Simulation summary

Q: What does r²SCAN give for cubic Ba1 Ca1 Ga1 Mg1 (F-43m)?
A: The plasma frequency is 3.92 eV, the rms band velocity at the Fermi level is 4.81 ×10⁵ m/s and the ρλ is 16.8 ×10⁻¹⁶ Ω m².

Q: What does r2SCAN+rVV10 give for orthorhombic K2 Li1 P1 (Cmcm)?
A: The electron effective mass along the a axis is 0.23 m₀, the me*[001] is 0.24 m₀ and the electron effective mass along the b axis is 0.27 m₀.